{"compound": "gas-phase dissociation WHEt5⁺ (rearranged) → WHEt4 + C2H5⁺", "method": "ωB97M-V//ωB97X-D3(BJ)", "remark": "not checked against measurements", "dissociation energy at 0 K [eV]": 3.97}
{"compound": "gas-phase dissociation PtCl2(PMe3)⁻ → PtCl(PMe3) + Cl⁻", "method": "ωB97M-V//ωB97X-D3(BJ)", "remark": "not checked against measurements; includes a large, rough spin-orbit shift", "dissociation energy at 0 K [eV]": 1.42}
{"compound": "gas-phase dissociation Zr(NMe2)3(O2CH)⁺ → Zr(NMe2)3⁺ + O2CH", "method": "ωB97M-V//ωB97X-D3(BJ)", "remark": "not checked against measurements", "dissociation energy at 0 K [eV]": 4.07}
{"compound": "gas-phase dissociation VO(OEt)3⁺ → VO(OEt)2 + OEt⁺ (rearranged)", "method": "ωB97M-V//ωB97X-D3(BJ)", "remark": "not checked against measurements", "dissociation energy at 0 K [eV]": 0.45}